First-principles data

| formula | space group | case | method | remark | result |
|---|---|---|---|---|---|
| tetragonal Sc4WRu5 | P4/mmm | neutral antisite W on the Ru sublattice (site 1 of 3), 40 atoms/cell | r²SCAN-L | - | density of states within about 0.4 eV of the Fermi level 0.688 states/eV per atom |
| BeHg3Te3S | R3m | - | HSE12s | - | calculated band gap 1.08 eV |
| monoclinic MgNi2Cu3 | C2/m | Pt substitutional on Cu, site fraction 1/18 | optB86b-vdW | doubtful: it includes the strain energy of another functional's geometry | substitution energy -0.88 eV |
| monoclinic Ba2BiSbO6(010) surface | - | film 9.0 angstroms in thickness | HISS | - | electron affinity 3.51 eV |
| tetragonal MgNi2In | P4/mmm | Cu substitutional on Mg, site fraction 1/8 | DFT (PBEsol) | - | density of states within about 0.4 eV of the Fermi level 0.540 states/eV per atom |
| rhombohedral CsTlO2 | R-3m | neutral Tl-site vacancy, 28 atoms/cell | DFT (r2SCAN) | - | net spin moment of the cell 3 μB; largest spin moment on one atom 0.329 μB |
| rhombohedral Sr4HfO6 | R-3c | neutral Hf-site vacancy, supercell size: 44 atoms, reference: pure elements | DFT (r2SCAN) | - | formation energy 15.00 eV |
| tetragonal Mg9InGa2 | P4/mmm | Si substitutional on Ga, site fraction 1/8 | DFT (PBEsol) | - | density of states within about 0.4 eV of the Fermi level 0.393 states/eV per atom |
| RuIrO4 | Cmmm | - | optB88-vdW | - | density of states within about 0.4 eV of the Fermi level 0.491 states/eV per atom |
| TiV2N | P4/nmm | (100) surface, 4.5 Å film | r²SCAN+D3(BJ)-ATM | - | density of states within about 0.2 eV of the Fermi level 0.830 states/eV per atom |
| Bi6Se2S4Te3 | Cm | - | revTPSS | - | calculated band gap 1.22 eV |
| MoPt5 | - | film with its surfaces parallel to the (010) planes, thickness ~12 Å, Ni replacing the outermost Pt atoms | DFT (r2SCAN) | - | density of states within about 0.2 eV of the Fermi level 1.125 states/eV per atom |
| triclinic In7As2Sb5 | P1 | neutral interstitial Sb, 42 atoms/cell | DFT (r2SCAN) | - | largest shift of a host atom 1.313 Å |
| triclinic In2SiS2Se | P-1 | isolated sheet, 2-layer-thick film | hybrid DFT (HSE06) | - | calculated band gap 2.14 eV |
| BaSnBi2 | - | film with its surfaces parallel to the (001) planes, approximately 9 Å thick, indexed in the ordered unit cell, with P on the outermost Bi sites | DFT (PBEsol) | - | mean distance to the nearest neighbour 2.876 Å; distance from a replaced site to the nearest atom of the rest of the film 2.709 Å |
| YCu3Ga2 | P63/mmc | (10-10) surface, 10.6 Å film | HISS | - | density of states within about 0.2 eV of the Fermi level 0.303 states/eV per atom |
| monoclinic Zr2CoS4(010) surface | Cm | film 3.6 angstroms in thickness | hybrid DFT (HSE06) | - | magnetic moment 0.14 μB per atom |
| monoclinic Cd6SSe4Te | Cm | neutral Cd-site vacancy (site 2 of 6), supercell size: 36 atoms, reference: pure elements | PET-OMAD-S (machine-learned potential) | - | formation energy 2.75 eV |
| monoclinic Ir2O2F3 | C2/c | - | hybrid DFT (HSE06) | - | density of states within about 0.4 eV of the Fermi level 0.291 states/eV per atom |
| triclinic Y2Pd3Pt3Si | P1 | - | PET-MAD-S 1.6 (machine-learned potential) | - | volume 17.6 Å³ per atom |
| monoclinic Al3GaBP5 | Cm | - | DFT (r2SCAN) | - | mean distance from B to its 4 nearest neighbours 2.078 Å; mean distance from Ga to its 4 nearest neighbours 2.354 Å |
| Ni6In2SnSb | P-6m2 | (11-20) surface, 4.1 Å film | DFT (PBEsol) | - | surface energy 1.23 J/m² |
| monoclinic Li4Ca3Si2N6 | C2/m | neutral interstitial N, 30 atoms/cell | DFT-LDA | - | calculated gap between filled and empty levels 0.462 eV |
| WIr | - | film with its surfaces parallel to the (110) planes, film thickness ~8 Å, {100}-oriented with respect to the parent cubic axes, Pt in place of the outermost Ir | DFT-LDA | - | density of states within about 0.2 eV of the Fermi level 0.697 states/eV per atom |